DFT results

We ran PBEsol on HSE06 geometries on a Sn–Si defect pair (Sn_Hf–Si_Hf) in m-hafnia (spin-1/2 center with charge -1 and roughly C1 symmetry) (remark: this charge is never the stable one) and found that its N↑ − N↓ summed over all Hf atoms is 0.08 electrons, its N↑ − N↓ summed over all O atoms is 0.55 electrons, its N↑ − N↓ summed over all Si atoms is 0.01 electrons and its N↑ − N↓ summed over all Sn atoms is 0.36 electrons.